First-principles data

## ZnIn2GeN4 [I-42m, no. 121]
TASK results
TASK-calculated energy separation between the lowest direct gap and the fundamental gap: 0.00 eV

## LaCu3Si2 [C2/m, no. 12]
r²SCAN results
E_f: -0.46 eV per atom

## SrCo2(PO4)2 [P-3], gap: own, wavelength: 589, thickness: 500
r²SCAN+U with independent particles and r²SCAN+U's gap, at long wavelengths results
zero-frequency IPA refractive index n(0): 1.658
long-wavelength birefringence in the independent-particle approximation: 0.010

## Sc4BSe3 [R-3m, no. 166]
r²SCAN, from the optical spectrum results
conduction-electron plasma energy: 2.79 eV